Calculated properties

With WC, we obtain for Ba2SrV2O8 (R-3m, rhombohedral) (remark: doubtful: it includes the strain energy of another functional's geometry) a formation energy of -2.88 eV atom⁻¹. Calculations on Pd4Au (Immm, orthorhombic) with DFT (PBEsol) yield a lowest zone-centre optic mode frequency (negative when imaginary) of 67.64 cm⁻¹. Calculations on BaAu2GaSi (P4/nmm) with r²SCAN+D4 yield a mean density of states in a window of roughly ±0.4 eV centred on EF of 0.472 states/eV per atom. Calculations on a neutral Si vacancy (site 3 of 3) in La2Rh3GaSi4 (P-4m2) (30-atom cell, from the pure elements) with DFT (PBEsol) yield an energy of formation of 2.42 eV. Calculations on Cd substituting for Al (8-fold site) in ScCu4ZnAl2 (P4/mmm) (1 in 8) with DFT-LDA yield a mean density of states in a window of roughly ±0.4 eV centred on EF of 0.375 states/eV per atom. With OFR2, we obtain for a Lu dopant on a Ca site in CaCrF5 (C2/c, monoclinic) (1-in-4 replacement) (remark: doubtful: it includes the strain energy of another functional's geometry) an energy of substitution of -0.25 eV. Calculations on the (110) ScPt2Zn surface (P4/mmm, tetragonal) (4.7-Å-thick slab) with DFT (PBEsol) yield a WF of 4.20 eV. With r2SCAN meta-GGA, we obtain for the (101) surface of AgBiF4 (P4/mmm) (9.8 Å film) an E_surf of 0.35 J m⁻².